Relaxed structures from a DFT study of interstitial O near the interface of amorphous HfO2 on amorphous Al2O3

They can include metastable forms and reference structures, such as a clean host or a free molecule. Learned potentials proposed many of the starting structures, and made any amorphous part.

A periodic cell (Al52Hf40O159, charge -2), relaxed in r2SCAN:
251
Lattice="11 0 0 0 11 0 0 0 23.3476" pbc="T T T"
Al 3.311 7.155 -0.001
O 0.772 4.506 0.153
Hf 0.054 6.541 0.234
Hf 1.186 9.48 0.338
Hf 4.711 2.313 0.445
O 2.423 0.146 0.544
O 9.69 3.068 0.515
O 3.764 5.444 0.505
O 7.12 7.242 0.64
Hf 8.174 1.845 0.812
Hf 4.494 9.99 0.954
O 1.756 7.579 1.142
O 10.041 8.211 1.133
Hf 8.055 8.939 1.068
O 4.417 7.824 1.312
O 8.595 10.975 1.459
O 7.492 4.936 1.569
O 1.003 1.93 1.688
O 6.304 9.83 1.762
Hf 5.337 5.825 1.852
O 4.393 1.175 2.019
O 5.06 3.769 1.961
O 10.202 5.638 2.013
Hf 0.074 3.761 2.161
O 0.889 9.782 2.356
O 7.033 1.746 2.586
O 3.449 9.931 2.659
Hf 2.348 0.721 2.79
O 1.636 4.373 3.075
Hf 2.861 7.99 3.051
Hf 10.633 8.261 3.139
O 8.409 9 3.147
Hf 8.397 5.22 3.323
O 3.867 6.268 3.301
Hf 7.351 10.877 3.36
O 9.535 3.451 3.529
O 6.584 6.428 3.456
Hf 5.248 2.627 3.662
O 1.162 7.119 3.655
O 3.432 1.855 4.146
O 9.372 6.906 4.184
O 7.064 3.927 4.312
O 1.225 0.827 4.443
O 8.938 0.528 4.462
O 4.468 4.226 4.624
Hf 2.552 5.17 4.642
Hf 7.398 7.893 4.703
O 6.303 9.708 4.676
O 3.124 8.489 4.949
O 10.735 9.104 4.948
Hf 8.357 2.474 5.04
O 6.417 1.504 5.09
Hf 10.737 0.051 5.487
O 1.843 3.511 5.62
Hf 5.634 5.519 5.71
O 7.671 6.013 5.777
O 5.69 7.549 5.813
O 4.097 0.205 5.985
O 1.246 6.08 6.034
Hf 4.57 9.243 5.999
Hf 10.439 7.161 6.108
Hf 2.584 1.631 6.17
O 10.203 2.033 6.213
O 10.007 5.052 6.184
O 8.514 8.545 6.19
O 3.73 5.902 6.452
O 1.344 0.006 6.852
O 8.024 3.172 6.871
O 4.255 2.741 6.99
Hf 5.571 1.168 7.105
Hf 0.59 4.08 7.093
O 0.812 8.229 7.334
O 9.844 10.512 7.316
O 7.678 0.775 7.446
Hf 8.357 5.087 7.503
O 6.189 4.967 7.562
Hf 2.437 6.997 7.641
Hf 7.892 9.785 7.558
O 5.85 10.041 7.61
O 3.655 8.678 7.821
O 1.543 2.374 7.929
O 9.524 6.919 7.873
Hf 9.312 1.806 8.086
O 1.468 5.329 8.379
Hf 0.555 9.951 8.418
O 3.852 0.649 8.542
O 9.998 3.752 8.476
O 5.962 2.255 8.769
Hf 4.905 3.977 8.799
O 10.549 0.663 9.362
O 4.202 5.881 9.422
O 8.34 9.231 9.367
Hf 4.273 9.868 9.42
O 8.29 5.519 9.523
Hf 2.457 1.637 9.709
O 3.097 3.61 9.666
O 2.137 7.31 9.838
O 2.057 10.377 9.782
O 8.364 2.398 9.882
Hf 9.364 7.377 9.877
O 5.79 8.416 10.033
O 10.932 8.707 9.985
Hf 2.144 5.301 10.293
O 5.887 10.938 10.323
Hf 6.535 1.84 10.636
Hf 9.422 4.174 10.607
O 5.836 3.834 10.69
O 0.615 4.068 10.679
Hf 4.613 7.063 10.966
O 3.956 1.687 11.076
O 10.312 6.133 11.118
Hf 7.197 9.564 11.08
O 3.634 8.91 11.201
Hf 10.283 0.692 11.334
O 1.202 1.563 11.375
O 8.221 7.804 11.479
Hf 1.55 8.895 11.455
O 8.201 0.339 11.646
O 9.977 2.597 11.964
O 3.145 5.958 12.008
O 6.049 6.277 12.143
Al 0.683 3.172 12.188
O 8.17 4.499 12.166
O 10.957 10.045 12.188
Al 6.295 4.353 12.37
O 6.804 2.26 12.644
Al 3.553 2.204 12.693
O 1.096 7.373 12.829
Al 10.652 6.3 12.851
Al 7.385 7.215 12.985
O 6.769 9.069 12.995
Al 8.289 1.435 13.338
O 2.115 3.119 13.251
O 4.76 3.376 13.31
O 0.252 4.69 13.259
O 2.073 10.115 13.258
O 4.306 0.771 13.556
Al 2.776 6.624 13.642
O 9.915 0.73 13.692
O 9.002 6.452 13.686
O 3.667 8.183 13.925
Al 0.456 10.645 13.929
Al 5.71 1.761 14.06
O 6.694 4.609 14.135
Al 8.434 4.581 14.061
Al 3.622 10.098 14.145
O 7.067 0.547 14.412
O 8.812 2.857 14.361
O 4.321 5.83 14.501
Al 6.84 9.789 14.626
Al 1.456 4.151 14.685
O 6.729 7.289 14.755
O 0.951 1.217 14.887
Al 10.331 2.104 15.013
Al 5.173 4.356 14.972
O 1.9 5.887 15.049
Al 4.922 7.466 14.994
O 5.207 9.567 15.289
O 10.834 9.658 15.269
O 5.316 2.598 15.597
O 10.943 3.737 15.582
O 8.225 9.196 15.575
O 3.19 10.896 15.713
Al 8.245 7.291 15.815
O 2.548 3.265 15.896
O 8.532 5.178 15.893
Al 2.322 1.41 15.958
O 10.009 7.086 16.249
O 9.718 1.177 16.371
Al 9.326 10.393 16.366
Al 10.307 5.189 16.54
Al 0.072 8.456 16.536
O 4.24 7.32 16.648
Al 2.378 6.31 16.785
O 5.774 4.859 16.858
Al 4.38 10.294 16.949
O 1.652 7.952 17.152
Al 5.592 2.308 17.303
Al 7.507 4.718 17.279
O 0.836 5.54 17.372
O 7.352 7.15 17.422
O 7.312 2.87 17.461
O 8.006 0.007 17.59
Al 8.582 1.662 17.592
O 5.395 0.625 17.652
O 2.557 1.591 17.684
Al 2.595 3.42 17.726
Al 5.602 7.572 17.749
O 10.324 9.667 17.672
O 3.226 5.177 17.91
O 5.482 9.267 17.962
O 9.784 4.413 18.076
O 2.964 10.101 18.141
Al 4.922 4.962 18.447
O 4.436 3.142 18.461
Al 6.716 10.374 18.603
Al 2.148 8.69 18.673
O 1.283 3.526 18.963
Al 0.277 4.993 19.026
O 7.673 5.165 19.016
O 5.333 6.576 19.148
Al 2.724 0.531 19.192
O 9.209 2.053 19.162
Al 7.987 7.056 19.221
Al 10.712 10.384 19.239
O 7.543 8.948 19.436
O 0.884 0.653 19.491
Al 8.879 3.881 19.57
O 9.675 7.076 19.561
O 0.741 9.029 19.7
O 3.088 7.921 19.918
O 1.105 6.277 19.972
O 6.722 0.459 20.128
Al 1.034 2.292 20.203
O 2.783 1.959 20.305
O 5.38 4.452 20.27
Al 3.991 3.209 20.372
O 9.484 10.785 20.411
Al 8.293 1.297 20.53
Al 0.017 7.605 20.46
O 3.816 10.638 20.495
O 10.334 4.22 20.58
O 7.867 3.076 20.838
Al 2.7 6.315 20.757
Al 5.745 6.117 20.96
O 7.252 7.043 20.964
O 2.993 4.532 21.104
Al 3.997 8.897 21.127
Al 7.244 8.788 21.151
Al 5.29 0.333 21.26
O 5.086 2.267 21.423
Al 6.408 3.513 21.625
O 5.66 9.399 21.592
O 4.331 6.972 21.702
O 0.513 2.389 21.919
O 0.105 8.113 22.184
Al 9.545 10.64 22.154
O 8.495 1.038 22.311
Al 10.404 3.853 22.359
O 6.422 5.125 22.389
O 1.947 6.34 22.405
O 8.382 9.323 22.42
O 9.451 5.539 22.724
O 3.113 8.967 22.759
Al 2.515 4.562 22.879
O 0.076 10.958 22.92
O 5.149 0.424 23.04
O 2.841 2.802 23.233
Al 1.368 1.541 23.3
O 6.64 2.747 23.288
Al 7.788 5.728 23.336

A periodic cell (Al52Hf40O159), relaxed in r2SCAN:
251
Lattice="11 0 0 0 11 0 0 0 23.3476" pbc="T T T"
Al 3.314 7.171 0.015
O 0.767 4.528 0.151
Hf 0.056 6.562 0.248
Hf 4.699 2.307 0.443
Hf 1.198 9.508 0.35
O 2.425 0.173 0.544
O 9.685 3.086 0.511
O 3.759 5.46 0.521
O 7.135 7.275 0.624
Hf 8.178 1.855 0.822
Hf 4.518 10.001 0.973
Hf 8.079 8.957 1.108
O 1.758 7.607 1.156
O 10.067 8.235 1.156
O 4.432 7.835 1.321
O 8.608 10.992 1.48
O 7.488 4.971 1.575
O 0.996 1.94 1.685
Hf 5.354 5.824 1.846
O 6.322 9.844 1.789
O 4.409 1.161 2.014
O 5.064 3.765 1.954
O 10.194 5.65 2.017
Hf 0.077 3.772 2.149
O 0.888 9.84 2.366
O 7.057 1.768 2.607
O 3.445 9.935 2.656
Hf 2.348 0.721 2.768
O 1.652 4.396 3.04
Hf 2.886 7.99 3.053
Hf 10.658 8.309 3.159
O 8.437 9.027 3.178
Hf 8.424 5.25 3.322
O 3.895 6.271 3.301
Hf 7.367 10.897 3.381
O 9.545 3.47 3.525
O 6.6 6.444 3.481
Hf 5.276 2.626 3.65
O 1.173 7.151 3.679
O 3.462 1.837 4.135
O 9.4 6.942 4.193
O 7.085 3.953 4.341
O 8.968 0.545 4.469
O 1.254 0.831 4.454
O 4.501 4.219 4.604
Hf 2.594 5.154 4.602
Hf 7.434 7.914 4.73
O 6.312 9.714 4.682
O 3.163 8.498 4.944
Hf 8.391 2.492 5.039
O 10.759 9.123 4.991
O 6.454 1.51 5.096
Hf 10.754 0.078 5.486
O 1.896 3.502 5.575
Hf 5.696 5.517 5.666
O 7.715 6.038 5.784
O 5.725 7.551 5.843
O 4.151 0.221 6.005
O 1.289 6.033 6.039
Hf 4.609 9.244 5.983
Hf 2.618 1.609 6.112
O 10.019 5.069 6.137
Hf 10.488 7.164 6.103
O 10.266 2.062 6.178
O 8.533 8.606 6.224
O 3.776 5.872 6.413
O 1.386 10.997 6.844
O 8.066 3.144 6.899
O 4.34 2.769 6.987
Hf 0.609 4.114 7.007
Hf 5.64 1.174 7.103
O 0.884 8.172 7.332
O 7.723 0.769 7.435
O 9.878 10.581 7.405
O 6.235 4.952 7.545
Hf 8.391 5.078 7.494
Hf 2.537 6.91 7.636
Hf 7.9 9.794 7.622
O 5.858 10.074 7.63
O 1.564 2.413 7.829
O 3.667 8.657 7.804
O 9.534 6.934 7.867
Hf 9.395 1.77 8.071
O 10.047 3.768 8.403
O 1.418 5.347 8.414
Hf 0.603 9.9 8.363
O 3.782 0.72 8.548
Hf 4.895 3.923 8.681
O 5.976 2.163 8.88
O 4.045 5.804 9.238
O 10.914 0.785 9.376
O 8.402 9.27 9.45
Hf 4.216 9.902 9.363
O 8.39 5.441 9.537
Hf 2.212 1.617 9.573
O 3.144 3.472 9.694
O 2.075 10.328 9.728
O 2.293 7.317 9.95
Hf 9.414 7.296 9.88
O 5.751 8.38 9.945
O 10.987 8.645 9.95
O 8.787 2.19 9.97
Hf 2.159 5.195 10.279
O 5.844 10.804 10.313
O 0.738 3.78 10.547
Hf 9.578 4.034 10.511
O 5.724 3.765 10.658
Hf 5.769 1.713 10.842
Hf 4.402 7.141 10.787
O 10.536 6.04 11.007
Hf 7.165 9.476 11.075
O 3.825 1.417 11.162
O 3.613 9.031 11.233
Hf 10.102 0.814 11.276
Hf 1.513 8.921 11.371
O 1.318 1.438 11.525
O 5.952 5.943 11.52
O 8.266 7.729 11.472
O 8.055 0.409 11.74
O 3.149 5.927 12.015
O 10.165 2.631 12.099
Al 6.537 4.316 12.124
O 8.296 4.382 12.083
O 10.932 10.135 12.116
Al 0.871 3.133 12.199
O 5.875 7.107 12.414
Al 2.792 1.218 12.638
O 6.415 2.356 12.739
Al 10.783 6.261 12.76
O 1.115 7.467 12.828
O 0.616 4.729 13.088
Al 7.575 7.396 13.116
O 7.106 9.2 13.106
O 2.118 10.495 13.188
Al 8.113 1.408 13.342
O 2.264 2.896 13.315
O 4.274 0.681 13.614
O 9.125 6.36 13.576
Al 2.773 6.635 13.634
O 9.761 0.725 13.708
O 6.629 4.746 13.874
Al 0.32 10.709 13.87
Al 8.415 4.614 14.002
O 3.518 8.243 14.026
Al 5.582 1.657 14.209
Al 3.569 10.057 14.238
O 8.639 2.864 14.31
O 6.981 0.601 14.515
O 4.369 5.932 14.525
Al 1.522 4.092 14.645
Al 6.876 9.838 14.725
O 6.805 7.351 14.842
O 0.84 1.236 14.872
Al 10.211 2.149 14.923
O 1.933 5.849 15.048
Al 4.92 7.605 15.02
Al 5.43 4.721 15.153
O 10.835 9.678 15.226
O 5.2 9.557 15.263
O 5.225 2.924 15.386
O 10.838 3.836 15.355
O 8.23 9.266 15.708
O 8.45 5.23 15.827
O 3.058 10.834 15.753
Al 2.183 1.366 16.02
O 2.403 3.212 15.963
Al 8.219 7.398 15.989
O 9.985 7.128 16.24
O 9.661 1.266 16.352
Al 10.25 5.207 16.443
Al 9.367 10.473 16.392
Al 0.079 8.492 16.509
O 4.351 7.438 16.695
Al 2.26 6.273 16.786
O 5.887 4.957 16.905
Al 4.363 10.341 16.97
Al 5.517 2.464 17.141
O 1.645 7.945 17.141
O 5.287 0.795 17.201
O 7.258 2.892 17.381
Al 7.663 4.697 17.361
O 0.729 5.531 17.352
Al 8.529 1.706 17.597
O 7.384 7.223 17.558
O 8.05 0.027 17.659
O 2.484 1.573 17.731
O 10.386 9.732 17.654
Al 2.548 3.412 17.758
Al 5.636 7.688 17.846
O 3.209 5.21 17.857
O 9.604 4.405 17.957
O 5.574 9.418 18.032
O 2.991 10.099 18.186
O 4.414 3.205 18.402
Al 4.909 5.031 18.451
Al 2.151 8.682 18.675
Al 6.936 10.269 18.745
O 1.192 3.572 18.944
Al 0.18 5.073 19.033
O 7.646 5.162 19.103
Al 2.705 0.536 19.236
O 9.157 2.096 19.165
O 5.327 6.626 19.192
Al 8.037 6.999 19.316
Al 10.723 10.402 19.261
O 9.758 6.909 19.531
O 0.881 0.662 19.558
Al 8.846 3.88 19.617
O 7.689 8.888 19.56
O 0.72 9.015 19.683
O 1.153 6.287 19.945
O 3.091 7.948 19.939
O 6.726 0.47 20.105
Al 1.026 2.336 20.2
O 2.778 2.019 20.274
O 5.378 4.465 20.26
Al 4.002 3.24 20.375
O 9.476 10.813 20.411
Al 0.045 7.585 20.466
O 3.8 10.673 20.531
Al 8.291 1.316 20.555
O 10.306 4.264 20.557
Al 2.716 6.337 20.777
O 7.874 3.084 20.9
Al 5.734 6.114 20.993
O 7.28 6.999 21.035
O 3.005 4.555 21.113
Al 3.992 8.922 21.146
Al 5.297 0.344 21.259
Al 7.261 8.736 21.26
O 5.09 2.272 21.411
O 5.676 9.403 21.553
Al 6.401 3.514 21.658
O 4.335 6.99 21.723
O 0.497 2.43 21.91
O 0.088 8.116 22.176
Al 9.555 10.652 22.159
O 8.482 1.03 22.325
Al 10.391 3.887 22.358
O 6.386 5.12 22.426
O 1.946 6.364 22.415
O 8.412 9.329 22.459
O 9.451 5.556 22.724
O 3.123 8.986 22.777
Al 2.515 4.579 22.89
O 0.092 10.979 22.906
O 5.164 0.419 23.035
O 2.833 2.814 23.226
Al 1.355 1.561 23.29
O 6.629 2.739 23.306
Al 7.784 5.75 23.33

A periodic cell (Al52Hf40O159), relaxed in r2SCAN:
251
Lattice="11 0 0 0 11 0 0 0 23.3476" pbc="T T T"
Al 7.789 5.742 0.006
Al 3.311 7.171 0.018
O 0.759 4.525 0.154
Hf 0.053 6.563 0.253
Hf 1.195 9.508 0.336
Hf 4.698 2.307 0.439
O 2.423 0.176 0.536
O 9.674 3.094 0.517
O 3.76 5.461 0.526
O 7.12 7.259 0.654
Hf 8.174 1.855 0.811
Hf 4.516 10 0.975
Hf 8.067 8.953 1.084
O 1.748 7.613 1.17
O 10.05 8.233 1.154
O 4.425 7.834 1.327
O 8.598 10.989 1.473
O 7.487 4.968 1.599
O 0.989 1.944 1.679
Hf 5.364 5.828 1.842
O 6.316 9.834 1.802
O 4.406 1.156 2.01
O 5.067 3.764 1.951
O 10.19 5.644 2.021
Hf 0.074 3.774 2.151
O 0.879 9.866 2.35
O 7.059 1.767 2.609
O 3.438 9.933 2.663
Hf 2.342 0.721 2.752
O 1.652 4.412 3.039
Hf 2.89 7.991 3.064
Hf 10.659 8.343 3.149
O 8.442 9.035 3.169
Hf 8.438 5.258 3.343
O 3.906 6.277 3.315
Hf 7.378 10.897 3.371
O 9.547 3.474 3.538
O 6.594 6.45 3.498
Hf 5.28 2.626 3.646
O 1.168 7.179 3.695
O 3.465 1.833 4.126
O 9.422 6.96 4.182
O 7.081 3.955 4.345
O 1.247 0.848 4.438
O 8.967 0.551 4.481
O 4.503 4.223 4.592
Hf 2.603 5.148 4.599
Hf 7.463 7.925 4.727
O 6.349 9.733 4.716
Hf 8.392 2.498 5.047
O 3.197 8.475 4.966
O 10.769 9.149 4.987
O 6.451 1.529 5.115
Hf 10.762 0.099 5.489
O 1.881 3.508 5.559
Hf 5.726 5.537 5.609
O 7.758 6.029 5.737
O 5.754 7.56 5.856
O 4.148 0.225 6.039
O 1.335 6.046 6.046
Hf 4.629 9.255 6.002
Hf 2.619 1.621 6.082
O 10.056 5.074 6.128
Hf 10.53 7.169 6.087
O 10.282 2.074 6.19
O 8.575 8.586 6.224
O 3.822 5.801 6.493
O 1.409 0.009 6.829
O 4.312 2.772 6.925
O 8.103 3.167 6.902
Hf 0.631 4.12 7.019
Hf 5.643 1.203 7.12
O 0.914 8.189 7.324
O 9.896 10.605 7.42
O 7.728 0.8 7.45
O 6.282 4.995 7.495
Hf 8.416 5.1 7.486
Hf 7.918 9.813 7.577
Hf 2.566 6.929 7.652
O 5.872 10.094 7.651
O 1.597 2.424 7.826
O 3.696 8.678 7.829
O 9.589 6.901 7.862
Hf 9.4 1.788 8.081
O 10.055 3.8 8.434
O 1.472 5.343 8.413
Hf 0.646 9.919 8.355
Hf 4.843 4.026 8.532
O 3.859 0.772 8.632
O 5.982 2.329 8.808
O 4.096 5.898 9.27
O 10.991 0.82 9.36
O 8.386 9.198 9.359
Hf 4.288 9.919 9.389
Hf 2.222 1.643 9.591
O 8.348 5.465 9.556
O 3.169 3.511 9.662
O 2.123 10.334 9.733
O 2.247 7.31 9.948
Hf 9.428 7.32 9.866
O 10.99 8.674 9.928
O 8.811 2.177 9.986
O 5.785 8.428 9.995
Hf 2.182 5.219 10.292
O 5.904 10.93 10.332
Hf 9.555 4.036 10.522
O 0.759 3.804 10.558
O 5.662 3.978 10.565
Hf 5.636 1.872 10.769
Hf 4.501 7.145 10.844
O 10.506 6.038 11.018
Hf 7.251 9.577 11.058
O 3.755 1.5 11.21
O 3.649 8.977 11.222
Hf 10.234 0.813 11.279
Hf 1.538 8.886 11.345
O 8.364 7.84 11.501
O 1.312 1.462 11.57
O 8.348 0.162 11.745
Al 6.462 4.762 11.855
O 3.214 5.942 12.017
O 6.121 6.482 12.032
O 10.15 2.682 12.093
O 8.163 4.421 12.101
O 0.036 10.117 12.114
Al 0.862 3.173 12.22
O 6.581 1.888 12.542
Al 2.785 1.239 12.707
Al 10.758 6.281 12.768
O 1.131 7.45 12.82
Al 7.467 7.317 12.983
O 6.819 9.095 12.993
O 0.608 4.761 13.105
O 2.167 10.506 13.237
Al 8.17 1.271 13.292
O 5.679 4.045 13.329
O 2.24 2.925 13.353
O 4.294 0.698 13.626
O 9.091 6.316 13.566
Al 2.763 6.63 13.639
O 9.863 0.722 13.69
Al 0.382 10.679 13.89
Al 8.473 4.529 13.97
O 3.56 8.233 13.989
Al 5.682 1.635 14.112
O 6.675 4.691 14.249
O 8.639 2.784 14.271
Al 3.628 10.069 14.26
O 7.039 0.497 14.528
O 4.331 5.907 14.552
Al 1.502 4.114 14.67
O 6.756 7.328 14.741
Al 6.839 9.731 14.66
O 0.884 1.221 14.912
Al 10.229 2.108 14.923
Al 4.893 7.559 15.039
O 1.916 5.867 15.064
Al 5.186 4.54 15.219
O 10.85 9.638 15.216
O 5.193 9.518 15.313
O 10.818 3.817 15.351
O 5.215 2.709 15.495
O 8.232 9.193 15.617
O 8.442 5.202 15.819
O 3.143 10.881 15.782
Al 8.202 7.318 15.897
Al 2.229 1.39 16.029
O 2.432 3.251 15.978
O 9.973 7.089 16.225
O 9.664 1.222 16.338
Al 9.315 10.427 16.369
Al 10.25 5.2 16.46
Al 0.054 8.461 16.51
O 4.257 7.361 16.695
Al 2.303 6.286 16.806
O 5.794 4.89 16.917
Al 4.34 10.311 17.034
Al 5.53 2.342 17.248
O 1.617 7.934 17.162
Al 7.584 4.691 17.323
O 0.752 5.51 17.35
O 7.258 2.865 17.398
O 7.328 7.165 17.473
O 8.015 0.005 17.611
O 5.373 0.664 17.558
Al 8.539 1.677 17.582
O 10.342 9.699 17.639
O 2.523 1.583 17.74
Al 2.544 3.418 17.785
Al 5.582 7.606 17.82
O 3.199 5.183 17.911
O 9.627 4.404 17.973
O 5.478 9.307 18.034
O 2.929 10.095 18.195
O 4.413 3.162 18.458
Al 4.9 4.976 18.5
Al 6.768 10.351 18.647
Al 2.107 8.674 18.693
O 1.183 3.547 18.957
Al 0.176 5.042 19.024
O 7.617 5.156 19.063
Al 2.685 0.529 19.249
O 9.156 2.074 19.154
O 5.304 6.588 19.195
Al 10.687 10.39 19.237
Al 7.987 7.029 19.262
O 0.852 0.656 19.529
O 9.699 6.961 19.521
O 7.589 8.927 19.467
Al 8.824 3.874 19.589
O 0.683 9.015 19.694
O 3.059 7.936 19.946
O 1.104 6.277 19.961
O 6.705 0.464 20.12
Al 0.991 2.313 20.205
O 2.743 1.996 20.311
O 5.356 4.455 20.302
Al 3.97 3.218 20.408
O 9.454 10.796 20.403
Al 8.272 1.301 20.54
Al 10.995 7.583 20.466
O 3.788 10.662 20.531
O 10.276 4.255 20.556
Al 2.682 6.329 20.778
O 7.841 3.071 20.864
Al 5.731 6.124 21
O 7.256 7.035 20.994
O 2.974 4.55 21.119
Al 3.982 8.909 21.144
Al 7.243 8.781 21.181
Al 5.284 0.332 21.269
O 5.067 2.266 21.441
O 5.656 9.404 21.569
Al 6.39 3.518 21.654
O 4.322 6.988 21.725
O 0.477 2.426 21.916
Al 9.544 10.647 22.147
O 0.078 8.111 22.181
O 8.487 1.038 22.317
Al 10.379 3.888 22.356
O 6.408 5.132 22.424
O 1.938 6.364 22.428
O 8.383 9.33 22.436
O 9.447 5.561 22.73
O 3.114 8.984 22.781
Al 2.508 4.58 22.9
O 0.084 10.973 22.896
O 5.175 0.416 23.047
O 2.828 2.817 23.233
Al 1.351 1.565 23.285
O 6.63 2.75 23.305
